| formula | space group | system | functional | remark | result |
|---|---|---|---|---|---|
| SiPdGe | P-62m, no. 189 | - | DFT (PBEsol) | - | N(E) within ~0.2 eV of E_F 0.475 states/eV per atom |
| Hf2Zr2C | P4/mmm, no. 123 | - | HISS | doubtful | N(E) within ~0.2 eV of E_F 1.034 states/eV per atom |
| MgPd2Cu | Fm-3m | - | optB88-vdW | - | N(E) within ~0.2 eV of E_F 0.180 states/eV per atom; average electron speed at the Fermi level 9.607 10⁵ m/s |
| TiZrVSe6 | R3 | - | DFT (r2SCAN) | - | N(E) within ~0.2 eV of E_F 0.377 states/eV per atom; spin polarization near the Fermi level 69.35 %; largest local spin magnetic moment μ_spin 1.431 μ_B |
| SnSiP2 | I-42d | - | vdW-DF2 | - | N(E) within ~0.2 eV of E_F 0.099 states/eV per atom |
| Ti3Mo3Al2 | Pmm2, no. 25 | in the W3Mo3Al2 lattice | DFT (LDA) | - | N(E) within ~0.2 eV of E_F 1.323 states/eV per atom |
| HfTaSi2C4 | P3m1, no. 156 | - | vdW-DF-cx | - | N(E) within ~0.2 eV of E_F 0.378 states/eV per atom |
| ZrNi2Cu3 | P6/mmm | on the lattice of ZrNi2Zn3 | DFT (r2SCAN) | - | N(E) within ~0.2 eV of E_F 0.578 states/eV per atom; largest local spin magnetic moment μ_spin 0.000 μ_B; Drude plasma energy ħω_p averaged over directions 4.076 eV; ω_p (basal plane) 3.323 eV; ω_p ∥ c 5.269 eV; ρ_0λ averaged over transport directions 13.99 10⁻¹⁶ Ω m² |
| MoCu | Pmmn, no. 59 | - | DFT (LDA) | - | N(E) within ~0.2 eV of E_F 0.638 states/eV per atom; average electron speed at the Fermi level 4.060 10⁵ m/s |
| Co4Ni | Immm, no. 71 | -1.2% biaxial strain parallel to (100) | DFT (PBEsol) | - | N(E) within ~0.2 eV of E_F 1.074 states/eV per atom; spin polarization near the Fermi level -71.58 %; largest local spin magnetic moment μ_spin 1.666 μ_B; strain energy 4.395 meV/atom; average in-plane normal stress (+ tensile, − compressive) -5.926 GPa |
| ZrAl2Si | Cmcm, no. 63 | - | SCAN+rVV10 | - | N(E) within ~0.2 eV of E_F 0.268 states/eV per atom |
| BaRh2Sn | R-3m, no. 166 | +1.5% strain applied along the [0001] axis | HSE12s | - | N(E) within ~0.2 eV of E_F 0.321 states/eV per atom; average electron speed at the Fermi level 6.517 10⁵ m/s; strain energy 1.260 meV/atom; uniaxial tensile stress (negative in compression) 1.012 GPa |
| HfNbAsP | P6_3mc, no. 186 | - | hybrid DFT (HSE06) | - | N(E) within ~0.2 eV of E_F 0.365 states/eV per atom |
| ZrNi4Au | F-43m, no. 216 | - | DFT (r2SCAN) | - | N(E) within ~0.2 eV of E_F 0.592 states/eV per atom |
| Hf3O | R-3c | - | DFT (PBEsol) | - | N(E) within ~0.2 eV of E_F 0.313 states/eV per atom |
| Ir2GeSb | Pmc2_1, no. 26 | - | SOGGA11 | - | N(E) within ~0.2 eV of E_F 0.165 states/eV per atom |
| NbMo5Ir2 | P-4m2, no. 115 | - | OFR2 | - | N(E) within ~0.2 eV of E_F 1.134 states/eV per atom |
| Pt2Cu5Ni | I4/mmm, no. 139 | +1% biaxial strain parallel to (100) | AM05 | doubtful: the average over energy may be far from the value at the Fermi level itself, and can even change the other way | N(E) within ~0.2 eV of E_F 0.762 states/eV per atom |
| SnCo3Ge2 | P6/mmm, no. 191 | - | r²SCAN+SOC | - | N(E) within ~0.2 eV of E_F 0.335 states/eV per atom |
| PtTe2 | P-3m1 | - | PBEsol+SOC | - | N(E) within ~0.2 eV of E_F 0.446 states/eV per atom; average electron speed at the Fermi level 5.002 10⁵ m/s |
| AgB | I4/mmm, no. 139 | - | DFT (r2SCAN) | - | N(E) within ~0.2 eV of E_F 0.265 states/eV per atom; average electron speed at the Fermi level 8.776 10⁵ m/s; Drude plasma energy ħω_p averaged over directions 6.234 eV; ω_p (basal plane) 6.739 eV; ω_p ∥ c 5.075 eV; ρ_0λ averaged over transport directions 11.43 10⁻¹⁶ Ω m² |
| Hf2ZrCN2 | I4mm, no. 107 | - | LDA (VWN) | - | N(E) within ~0.2 eV of E_F 0.248 states/eV per atom |
| NbAl2 | Pmmn | - | r²SCAN+rVV10 | - | N(E) within ~0.2 eV of E_F 0.542 states/eV per atom |
| Nb5Sn | Cmmm, no. 65 | - | r²SCAN+D3(BJ) | - | N(E) within ~0.2 eV of E_F 0.794 states/eV per atom |
| Ge3SSeTe4 | P3m1, no. 156 | - | LDA (VWN) | - | N(E) within ~0.2 eV of E_F 0.666 states/eV per atom |
| ordered MoSi0.5Ge0.5 | Amm2, no. 38 | - | LAK | - | N(E) within ~0.2 eV of E_F 0.517 states/eV per atom |
| Mg2TiNbO6 | R3 | - | DFT (PBEsol) | - | N(E) within ~0.2 eV of E_F 0.427 states/eV per atom; spin polarization near the Fermi level 83.35 %; largest local spin magnetic moment μ_spin 0.395 μ_B |
| Pt7Au | Fm-3m, no. 225 | - | WC | - | N(E) within ~0.2 eV of E_F 1.450 states/eV per atom |
| W2Co | Cmmm, no. 65 | - | hybrid DFT (HSE06) | - | N(E) within ~0.2 eV of E_F 0.541 states/eV per atom |
| B2 RuAl | Pm-3m | -3.6% uniaxial strain along [001] | r²SCAN+SOC | - | N(E) within ~0.2 eV of E_F 0.719 states/eV per atom; average electron speed at the Fermi level 5.931 10⁵ m/s; Drude plasma energy ħω_p averaged over directions 7.977 eV; ω_p (basal plane) 7.899 eV; ω_p ∥ c 8.132 eV; ρ_0λ averaged over transport directions 5.684 10⁻¹⁶ Ω m² |
| TaPd2Ni | P4/mmm | - | hybrid DFT (HSE06) | - | N(E) within ~0.2 eV of E_F 0.563 states/eV per atom; spin polarization near the Fermi level 82.69 %; largest local spin magnetic moment μ_spin 0.471 μ_B |
| VW2 | C2/m, no. 12 | - | TPSS | - | N(E) within ~0.2 eV of E_F 0.516 states/eV per atom |